Calculations on the 6H-SiC (0001)/YSe interface with r²SCAN yield an interfacial energy of 1.71 J/m2.
Calculations on MoNi3 on 6H-SiC(000-1) with r²SCAN yield an interfacial energy of 1.55 J/m2.
Calculations on the Ge (110)/Gd3Si5 interface with r²SCAN yield an interfacial energy of 0.15 J/m2.
With r²SCAN, we obtain for Sc2Pt on diamond(111) an interfacial energy of 2.71 J/m2.